Computed values

Within DFT (PBEsol), La2Ni2Ga (C2/c) is found to have a Debye temperature from elastic constants of 237.8 K. A (010)-oriented film of Sr3PdCu (about 8 Å thick (on the ordered crystal's own axes), with Na for the outermost Sr) was studied in HSE06 hybrid DFT, where its computed band-gap energy equals 0.00 eV. Within r2SCAN meta-GGA, Sc3NiGa3Ge2 (P-62m) is found to have a lattice constant a of 6.649 Å, a c-axis length of 3.940 Å, a ρ of 6.031 g/cm3, a mean NN distance of 2.587 Å and a shortest interatomic contact of 2.512 Å. The (100) face of sodium nickel dioxide (NaNiO2) (Pmmn) (4.2 Å film) was studied in r2SCAN meta-GGA, where its EA equals 3.96 eV. Within r2SCAN meta-GGA, neutral Fe on the Au site (Fe_Au) in Hf5Fe2Au (I4/mcm) (32-atom cell, from the pure elements) is found to have a formation energy E_f of 2.29 eV. Within HSE06 hybrid DFT, a (100) film of InGa3 (about 8 Å thick ({110} on the underlying tetragonal axes), with Pd for the outermost Ga) is found to have a computed band-gap energy of 0.00 eV. Mo-site Pb (Pb_Mo) (14-fold site) in Mo4Cr3 (Cmmm) (1 in 16) was studied in DFT-LDA, where its mean density of states in a window of roughly ±0.4 eV centred on EF equals 0.964 states/eV per atom. La-site Ba (Ba_La) in orthorhombic lanthanum iron oxide (Pnma) (1 in 8) was studied in r2SCAN meta-GGA, where its mean density of states in a window of roughly ±0.4 eV centred on EF equals 0.213 states/eV per atom, its degree of spin polarisation around EF equals -11.01 %, its total magnetization of the cell equals 38.38 Bohr magnetons and its largest atomic spin magnetic moment equals 3.951 Bohr magnetons. Within PET-OMat-S (machine-learned potential), Ti7NbMo2Ni2 (I4mm) is found to have a maximum zone-centre vibrational frequency of the computational cell of 254.7 1/cm and an energy relative to the composition-weighted average of Ti4MoNi and Nb4MoNi in their P4/mmm forms of 7.519 meV/atom. In experiments on undoped Mg2SiO4 (forsterite, Pnma), the band gap is 8.4 eV (single crystal). Within PBEsol+SOC, Si-site Nb (Nb_Si) in dimagnesium silicate (Mg2SiO4) (P-3m1) (1 in 6) is found to have a computed largest energy gap near the Fermi level of 4.169 eV and a computed E_gap (HOMO-LUMO) of 0.036 eV. Within HSE06+D3(BJ), Ga-site Al (Al_Ga) (site 4 of 6) in Ga6Te3SeS2 (Cm) (1 in 18) is found to have an energy of substitution of -0.02 eV. Within r2SCAN+SOC, Ba4Sn3Ge9 (Cm) is found to have a mean density of states in a window of roughly ±0.4 eV centred on EF of 0.386 states/eV per atom. A neutral Sr vacancy in SrPt3Ga2 (P6/mmm) (36-atom cell) was studied in TM, where its mean density of states in a window of roughly ±0.4 eV centred on EF equals 0.312 states/eV per atom. Within r2SCAN+D3(BJ), the (010) surface of RbHS (P21/m) (20.2 Å film) is found to have a computed band-gap energy of 3.60 eV. Within DFT (PBEsol), Hf substituting for Ca (site 2 of 3) in Ca2MgAg3 (P-3m1) (1 in 12) is found to have an energy of substitution of 0.74 eV. RbNaHg2Br6 (R-3) was studied in HSE12s+SOC, where its conduction-band effective mass equals 0.50 m_e. Within r2SCAN meta-GGA, neutral Sr on the Mg site (Sr_Mg) (next to 8 Mg, 2 Sr and 2 Zn) in SrMg4Zn (Pmma) (24-atom cell) is found to have a mean density of states in a window of roughly ±0.4 eV centred on EF of 0.467 states/eV per atom. A neutral Ir monovacancy (V_Ir) in Mo6IrPt (Pm-3) (32-atom cell, from the pure elements) was studied in PET-OMat-S (machine-learned potential), where its formation energy E_f equals 3.38 eV. A neutral C interstitial in Y5Ge3 (Fmmm) (32-atom cell) was studied in r2SCAN meta-GGA, where its mean density of states in a window of roughly ±0.4 eV centred on EF equals 0.680 states/eV per atom. A neutral native Al interstitial (Al_i) in ScZr9Al2 (P4/mmm) (24-atom cell, from the pure elements) was studied in r2SCAN meta-GGA, where its formation energy E_f equals 1.78 eV. Within MACE-MPA-0 (machine-learned potential), Mg3La3Au2In (P-62m) (remark: without LO-TO splitting) is found to have a highest phonon wavenumber at q = 0 (without LO–TO splitting) of 228 1/cm. Ge-site In (In_Ge) (site 8 of 11) in Ge11Si5 (Cm) (1 in 33) was studied in r2SCAN meta-GGA, where its lattice constant a equals 6.873 Å, its unit cell dimension b equals 3.968 Å, its c-axis length equals 26.01 Å, its mean distance between the dopant and its 4 nearest neighbours equals 2.550 Å and its ΔV_atom/V_atom equals 1.062 %. Within DFT-LDA, In-site Ag (Ag_In) in zinc-blende indium monoarsenide (F-43m) (1 in 16) (remark: doubtful) is found to have an energy of substitution of 1.74 eV. Within r2SCAN meta-GGA, a neutral Co vacancy in MoCoP (Pnma) (24-atom cell) is found to have a mean outward displacement of first-shell atoms from the defect site of -0.051 Å and a largest host-atom relaxation distance of 0.112 Å.